cubic ordered ZnSe0.75S0.25 (space group P-43m, no. 215) by HSE06 → magnetic moment per atom 0.00 μB per atom
rhombohedral Rb6Li2MnW6O24·12H2O (space group R-3m, no. 166) by r2SCAN+U+rVV10 (remark: the magnetic order is undecided) → magnetic moment per atom 0.04 μB per atom